Calculated properties

Compound	Method	Cell volume per atom [Å³ per atom]
arsenopyrite-type RuSbTe	r²SCAN	22